DFT results

IrTaSe4 (Cm, no. 8) was studied in r2SCAN and r2SCAN+rVV10, where its wavenumber of the highest-lying longitudinal polar phonon equals 290 cm^-1. γ-eucryptite (LiAlSiO4) (Pc) was studied in r2SCAN meta-GGA, where its wavenumber of the highest-lying longitudinal polar phonon equals 1146 cm^-1. Bi2RuNiZr2 (I-42d, no. 122) was studied in r2SCAN meta-GGA, where its wavenumber of the highest-lying longitudinal polar phonon equals 240 cm^-1. Within r2SCAN+U and HSE06, NiMgBaF6 (P-31c, no. 163) is found to have a wavenumber of the highest-lying longitudinal polar phonon of 533 cm^-1. Ga10PdSr3O20 (C2/m, no. 12) was studied in r2SCAN meta-GGA, where its wavenumber of the highest-lying longitudinal polar phonon equals 849 cm^-1. CrVO4-type VFeO4 was studied in r2SCAN+U and HSE06, where its wavenumber of the highest-lying longitudinal polar phonon equals 1014 cm^-1. Within r2SCAN and r2SCAN+rVV10, SnN2H4F2 (C2/m, no. 12) is found to have a wavenumber of the highest-lying longitudinal polar phonon of 3514 cm^-1. Sr5P8 (C2/m) was studied in r2SCAN and r2SCAN+rVV10, where its wavenumber of the highest-lying longitudinal polar phonon equals 474 cm^-1. BaEr2NiO5 (Immm) was studied in r2SCAN+U and HSE06, where its wavenumber of the highest-lying longitudinal polar phonon equals 827 cm^-1. FeTa2S6 (Cm) was studied in r2SCAN and r2SCAN+rVV10, where its wavenumber of the highest-lying longitudinal polar phonon equals 414 cm^-1. Within r2SCAN+U and HSE06, Sr2YCu2FeO7 (Ima2) is found to have a wavenumber of the highest-lying longitudinal polar phonon of 708 cm^-1. KAg2PS4 (I-42m) was studied in r2SCAN meta-GGA, where its wavenumber of the highest-lying longitudinal polar phonon equals 546 cm^-1. InP3O9 (Cc, no. 9) was studied in r2SCAN meta-GGA, where its wavenumber of the highest-lying longitudinal polar phonon equals 1330 cm^-1. Within r2SCAN meta-GGA, BaNbO2(AsO4) (P21/c) is found to have a wavenumber of the highest-lying longitudinal polar phonon of 927 cm^-1. ScTiSbO6 (P-31c) was studied in r2SCAN meta-GGA, where its wavenumber of the highest-lying longitudinal polar phonon equals 746 cm^-1. Within r2SCAN and r2SCAN+rVV10, cristobalite-like GeSe2 (I-42d) is found to have a wavenumber of the highest-lying longitudinal polar phonon of 305 cm^-1. Within r2SCAN and r2SCAN+rVV10, SbSeI (Pnma, no. 62) is found to have a wavenumber of the highest-lying longitudinal polar phonon of 223 cm^-1. Within r2SCAN and r2SCAN+rVV10, CdTlCl3 (Pnma, no. 62) is found to have a wavenumber of the highest-lying longitudinal polar phonon of 244 cm^-1. Within r2SCAN and r2SCAN+rVV10, Hf3ZrS8 (R-3m) is found to have a wavenumber of the highest-lying longitudinal polar phonon of 334 cm^-1. Within r2SCAN meta-GGA, CaSrGe2N4 (I-4, no. 82) is found to have a wavenumber of the highest-lying longitudinal polar phonon of 809 cm^-1. Within r2SCAN meta-GGA, InNaO2 (R-3m, no. 166) is found to have a wavenumber of the highest-lying longitudinal polar phonon of 552 cm^-1. Within r2SCAN and r2SCAN+rVV10, CdZnSe2 (Cm) is found to have a wavenumber of the highest-lying longitudinal polar phonon of 239 cm^-1. Within r2SCAN meta-GGA, BeCdGe2As4 (I-4) is found to have a wavenumber of the highest-lying longitudinal polar phonon of 473 cm^-1. Sb2S3 (P21/c) was studied in r2SCAN and r2SCAN+rVV10, where its wavenumber of the highest-lying longitudinal polar phonon equals 349 cm^-1.